First-principles data

Q: What does B3LYP-D4/C-PCM give for Sn-O hydrolysis TS in water, Sn(OH)3-OSn(OH)3 cluster model of SnO2 (4 further explicit waters, in pure water, hydrolysis; at this point: Sn-O breaks and H transfer)?
A: The Sn-O distance (bond to the leaving group) is 2.610 Å and the magnitude of the imaginary frequency is 562 cm-1.